Computed values

## SbTe2 [P-3m1]
r²SCAN+rVV10 results
formation energy: -0.04 eV per atom

## L12 La3In (1 1 0) surface [Pm-3m]
r²SCAN results
surface energy per unit area: 0.96 J/m^2

## ZrTe3 (0 0 1) surface [P2_1/m]
r²SCAN+rVV10 results
surface energy per unit area: 0.20 J/m^2

## Zr5Sn3C (11-20) surface [P6_3/mcm]
PBEsol results
surface energy per unit area: 1.64 J/m^2

## ScZr2Sb [Cmcm]
r²SCAN+rVV10 results
cell volume per atom: 23.2 Å³ per atom

## Ge2Te3 [C2/m]
r²SCAN+rVV10 results
computed band gap: 0.76 eV

## LaMgB3O7 [Cmme], neutral O vacancy
r²SCAN results
ΔM_tot per vacancy: 0.00 μB

## Gd3BiO3 (1 0 0) surface [C2/m]
r²SCAN results
surface energy per unit area: 0.72 J/m^2